When a Co<sub>2</sub>Be<sub>3</sub>(010) slab in Cmcm is calculated with r2SCAN, the γ<sub>surf</sub> is 2.37 J/m^2. When a Fe<sub>2</sub>Pt<sub>3</sub>Al(001) slab in P4/mmm is calculated with r2SCAN, the γ<sub>surf</sub> is 2.11 J/m^2. When the (021) surface of TaTe5 in Cmcm is calculated with r2SCAN+rVV10 (remark: perhaps lowered by a distortion), the γ<sub>surf</sub> is 0.22 J/m^2. When a layered lithium cobaltate(10-14) slab (spin-unpolarized) is calculated with r2SCAN+U, the γ<sub>surf</sub> is 1.43 J/m^2. We ran r2SCAN on a WNi<sub>6</sub>Al(113) slab in P4/mmm (spin-unpolarized) and found that its γ<sub>surf</sub> is 2.42 J/m^2. We ran r2SCAN+rVV10 on an AgCuAl<sub>2</sub>Te<sub>2</sub>Se<sub>2</sub>(001) slab in C2 and found that its γ<sub>surf</sub> is 0.72 J/m^2. We ran r2SCAN on an YRu<sub>2</sub>Al<sub>10</sub>(001) slab in Cmcm and found that its γ<sub>surf</sub> is 1.40 J/m^2. When a V<sub>5</sub>GaC<sub>2</sub>(015) slab in Immm is calculated with r2SCAN+rVV10, the γ<sub>surf</sub> is 3.13 J/m^2. We ran r2SCAN on a CaPtAl<sub>6</sub>(001) slab in P4/mmm and found that its γ<sub>surf</sub> is 1.14 J/m^2. We ran r2SCAN+rVV10 on an ordered CdTe<sub>0.25</sub>Se<sub>0.75</sub>(110) slab in I-42m and found that its γ<sub>surf</sub> is 0.44 J/m^2. We ran r2SCAN on the (010) surface of Sc<sub>2</sub>Ge<sub>2</sub>O<sub>7</sub> (scandium digermanate) in P-1 and found that its γ<sub>surf</sub> is 0.94 J/m^2. When a Bi<sub>3</sub>ScS<sub>6</sub>(21-34) slab in R-3 is calculated with r2SCAN, the γ<sub>surf</sub> is 0.34 J/m^2. When an AlVO<sub>3</sub>(11-23) slab in R-3 is calculated with r2SCAN, the γ<sub>surf</sub> is 1.77 J/m^2. When a MgHg<sub>2</sub>Te<sub>3</sub>(33-1) slab in Cc is calculated with r2SCAN, the γ<sub>surf</sub> is 0.22 J/m^2. We ran r2SCAN on the (-111) surface of AgFeV2O7 in P-1 and found that its γ<sub>surf</sub> is 0.45 J/m^2. When a Cs<sub>3</sub>PdF<sub>5</sub>(201) slab in P4/mbm is calculated with r2SCAN+rVV10, the γ<sub>surf</sub> is 0.35 J/m^2. When a RhGeS(100) slab in P2<sub>1</sub>/c is calculated with r2SCAN, the γ<sub>surf</sub> is 0.96 J/m^2. We ran r2SCAN+U+rVV10 on the (10-10) surface of MoCl3 in P63/mcm and found that its γ<sub>surf</sub> is 0.11 J/m^2. When a Sc<sub>12</sub>Co<sub>6</sub>Al(111) slab in Im-3 is calculated with r2SCAN, the γ<sub>surf</sub> is 1.48 J/m^2. When a HfNbFe<sub>4</sub>(210) slab in F-43m is calculated with r2SCAN, the γ<sub>surf</sub> is 2.75 J/m^2. When a NbVC(01-12) slab in P3m1 is calculated with r2SCAN, the γ<sub>surf</sub> is 2.67 J/m^2. When the (001) surface of ScRh4In3 in I4/mmm is calculated with r2SCAN+rVV10, the γ<sub>surf</sub> is 2.00 J/m^2. We ran r2SCAN on a NiIrP(100) slab in F-43m (spin-unpolarized) and found that its γ<sub>surf</sub> is 1.69 J/m^2. When the (102) surface of MgAl2SiN4 in I-42m is calculated with r2SCAN+rVV10, the γ<sub>surf</sub> is 2.61 J/m^2.